Calculated properties

MgZnO2 (P4/nmm), -1.5% uniaxial deformation along [100] / r2SCAN meta-GGA / lattice thermal conductivity at 300 K, averaged over x, y and z: 16.14 W/m·K / κph(300 K) perpendicular to the c axis: 18.10 W/m·K / c-axis lattice thermal conductivity at 300 K: 12.22 W/m·K / mean phonon thermal conductivity κph at 300 K, excluding phonon-isotope scattering: 16.50 W/m·K